Simulation summary

1. Mg2Al3Si2 (C2/m): DFT (r2SCAN) volume 17.6 Å³ per atom